First-principles data

Crystal & Space group & System & Theory & Remark & Result & measured \\
\hline
monoclinic Al$_{4}$S$_{3}$Se$_{3}$ & P2/m & - & B3LYP & - & calculated E$_{g}$ (direct) 1.776 eV & - \\
Ba4CrRe2O12 & R-3m & - & PBE+U & - & unit cell dimension a 5.728 Å; c lattice constant 28.02 Å & - \\
trigonal FeCrP$_{2}$ & P$\bar{3}$m1 & - & DFT (LDA) & - & calculated band gap 0.00 eV & - \\
monoclinic YMg$_{2}$PO$_{6}$ & Cc & - & MACE-MPA-0 (machine-learned potential) & - & lowest zone-center optical phonon frequency (negative if imaginary) 92.47 cm-1 & - \\
monoclinic IrW$_{3}$Ti$_{4}$Si$_{8}$ & Pm & +3% uniaxial strain along [010] & DFT-r2SCAN & - & volume 14.4 A^3/atom & - \\
tetragonal CoFeMn$_{2}$V$_{2}$Ti$_{2}$ & P4mm & +1% uniaxial strain along [001] & SevenNet-0 (machine-learned potential) & - & E$_{strain}$ 0.639 meV atom⁻¹; uniaxial stress (tension positive) 1.644 GPa & - \\
cubic Y$_{3}$BePS$_{4}$ & P$\bar{4}$3m & -4.5% biaxial strain in the (001) plane & GW (G0W0@PBE) & - & calculated band gap 2.13 eV & - \\
chalcopyrite zinc germanium arsenide & I$\bar{4}$2d & +4.5% biaxial strain in the (001) plane, other dimensions held & DFT-r2SCAN & - & mean nearest-neighbour distance 2.514 Å; smallest first-neighbour distance of germanium 2.506 Å; maximum distance from Ge to its first-shell neighbors 2.506 Å & - \\
InS & P63/mmc & - & DFT-PBEsol & - & enthalpy of formation -0.41 eV/atom & InS (Pnnm): formation enthalpy = -138.1 kJ/mol, or -0.7157 eV/atom (298.15 K) \\
hexagonal MoSnS$_{4}$ & P$\bar{6}$m2 & - & DFT (LDA) & doubtful: the gap is so narrow that the bands may be crossed or inverted & calculated E$_{g}$ (direct) 1.183 eV & - \\
trigonal InScN$_{2}$ & P3m1 & - & DFT-r2SCAN & - & volume 15.0 A^3/atom & - \\
monoclinic V$_{2}$AgLiCs$_{4}$O$_{8}$ & Cm & +3% uniaxial strain along [100] & MACE-MPA-0 (machine-learned potential) & - & volume 21.4 A^3/atom & - \\